Computed values

* hexagonal Mg₅B (P6/mmm, no. 191), wavelength: 250, thickness: 10: PBE, from the optical spectrum plasma energy of the free electrons 5.18 eV
* orthorhombic AcBiBr (Cmcm, no. 63): r2SCAN+rVV10, from the optical spectrum plasma energy of the free electrons 3.37 eV